Computed values

r²SCAN run on Pd3AuSb8 (R-3) finished: D(E) averaged from about 0.4 eV below to about 0.4 eV above E_F = 0.332 states/eV per atom
r²SCAN run on SrPdF6(11-20) slab (#166), 10.9 Å film finished: surface energy σ = 0.3 J/m2
HISS run on Cd3Zn2Te5 (Cm), (010) surface, 8.9 Å film (remark: doubtful: it includes the strain energy of another functional's geometry) finished: surface energy σ = 0.3 J/m2
r²SCAN run on Ag12Al5Ga (#189) finished: calculated density = 8.386 g/cc, average nearest-neighbor distance ⟨d_NN⟩ = 2.754 Å, lattice parameter along the a axis = 7.731 Å, c = 5.734 Å, average bond length from Al to its 11 closest atoms = 2.805 Å, average bond length from Ga to its 11 closest atoms = 2.794 Å
LDA run on Sb2SeTe2, neutral antimony vacancy defect (next to 2 Se and 4 Te) in a sheet, 20-atom cell finished: calculated HOMO-LUMO gap = 0.000 eV
GGA-PBEsol run on LiSr4Fe3O12 (#229), neutral interstitial oxygen, 40-atom cell finished: D(E) averaged from about 0.4 eV below to about 0.4 eV above E_F = 0.207 states/eV per atom, spin polarisation of the electronic states near the Fermi level = 0.92 %, largest on-site spin moment = 2.484 Bohr magnetons
r²SCAN run on Sr2FeNiO6 (#225), copper incorporated on the iron sublattice, 1 in 4 finished: D(E) averaged from about 0.4 eV below to about 0.4 eV above E_F = 0.553 states/eV per atom, largest on-site spin moment = 2.889 Bohr magnetons
GGA-PBEsol run on Hf2VS4Te2, phosphorus incorporated on the sulfur sublattice (next to 1 Hf and 2 V) in a sheet, 1 in 12 finished: workfunction = 5.2 eV
LAK run on Sc6CuSe2 (P-62m) (remark: doubtful: it includes the strain energy of another functional's geometry) finished: formation energy per atom = -0.7 eV atom⁻¹
r²SCAN+D3(BJ)-ATM run on RbSr2BiO5 (Immm), N substituting for O (6-fold site), 1 in 20 (remark: doubtful: it includes the strain energy of another functional's geometry) finished: substitution energy = 5.1 eV
HSEsol run on Y3Ir2Pd (C2/m), Pt substituting for Pd, 1 in 4 finished: D(E) averaged from about 0.4 eV below to about 0.4 eV above E_F = 0.335 states/eV per atom
mBEEF run on Nb4N5 (#87) finished: D(E) averaged from about 0.4 eV below to about 0.4 eV above E_F = 0.222 states/eV per atom
r²SCAN run on ZrTiSn (I4/mmm), (100) surface, 7.9 Å film (remark: doubtful) finished: surface energy σ = 1.8 J/m2
r²SCAN+SOC run on HfTiN2Se (C2/m) (remark: doubtful: it includes the strain energy of another functional's geometry) finished: mixing energy relative to Ti2N2Se and Hf2N2Se in the P-3m1 structure = 18.57 meV per atom
r²SCAN run on Ag6Al, thin film exposing the (101) face, about 9 Å thick ({771} on the underlying cubic axes) (remark: doubtful) finished: D(E) averaged from about 0.2 eV below to about 0.2 eV above E_F = 0.290 states/eV per atom
LDA run on Pt5Pd(110) slab (#123), 3.9 Å film finished: workfunction = 5.9 eV
HSE run on MgSn4Te5 (#12), neutral tellurium vacancy defect (site 1 of 3), 30-atom cell finished: calculated max. energy gap near E_F = 0.239 eV, calculated HOMO-LUMO gap = 0.239 eV
MS1 run on SrSnSeTe (#25), neutral tin antisite on the strontium site, 32-atom cell, from the pure elements (remark: doubtful: it includes the strain energy of another functional's geometry) finished: ΔE_f = 3.6 eV
GGA-PBEsol run on MnOF2(010) slab (#14), 9.8 Å film finished: surface energy σ = 0.2 J/m2
HSE run on Y3PdZn3Ge2 (P-62m), (10-10) surface, 11.8 Å film finished: D(E) averaged from about 0.2 eV below to about 0.2 eV above E_F = 0.317 states/eV per atom
TM run on Mg3Si2 (#127) finished: D(E) averaged from about 0.4 eV below to about 0.4 eV above E_F = 0.278 states/eV per atom
SCAN run on WFeCo2 (#123) finished: D(E) averaged from about 0.4 eV below to about 0.4 eV above E_F = 0.713 states/eV per atom
BEEF-vdW run on Ni6Zn2C (#123), boron incorporated on the carbon sublattice, 1 in 4 finished: D(E) averaged from about 0.4 eV below to about 0.4 eV above E_F = 0.662 states/eV per atom
HSE run on TiNbCo6 (#187) finished: D(E) averaged from about 0.4 eV below to about 0.4 eV above E_F = 0.559 states/eV per atom
GGA-PBEsol run on MgCuP(110) slab (#216), 4.1 Å film finished: calculated energy band gap = 0.2 eV
r²SCAN run on SrPdSb (P63/mmc), (11-20) surface, 11.2 Å film finished: D(E) averaged from about 0.4 eV below to about 0.4 eV above E_F = 0.771 states/eV per atom
HISS run on PtPdNi2Si2 (P4mm), neutral Pd-on-Si antisite (next to 4 Ni, 4 Pd and 1 Pt), 24-atom cell finished: D(E) averaged from about 0.4 eV below to about 0.4 eV above E_F = 0.324 states/eV per atom
GGA-PBEsol run on Sr3HfV2O9 (P-3m1), neutral H interstitial, 30-atom cell finished: D(E) averaged from about 0.4 eV below to about 0.4 eV above E_F = 0.258 states/eV per atom, spin polarisation of the electronic states near the Fermi level = 39.43 %, total spin magnetic moment of the cell = 2.594 Bohr magnetons, largest on-site spin moment = 0.642 Bohr magnetons
optB88-vdW run on Sr6Mg2N (#225) finished: D(E) averaged from about 0.4 eV below to about 0.4 eV above E_F = 0.956 states/eV per atom
GGA-PBEsol run on In3Al3N5P (#8), germanium incorporated on the aluminum sublattice (site 2 of 3), 1 in 9 (remark: doubtful) finished: total spin magnetic moment of the cell = 0.333 Bohr magnetons, largest on-site spin moment = 0.097 Bohr magnetons
optB88-vdW run on Ca2PtP, thin film exposing the (010) face, about 9 Å thick (on the ordered crystal's own axes), with Sr for the outermost Ca finished: workfunction = 2.9 eV
HSE run on EuRu2P2 (I4/mmm), neutral P-on-Ru antisite, 25-atom cell, from the pure elements (remark: doubtful: it includes the strain energy of another functional's geometry) finished: ΔE_f = 3.7 eV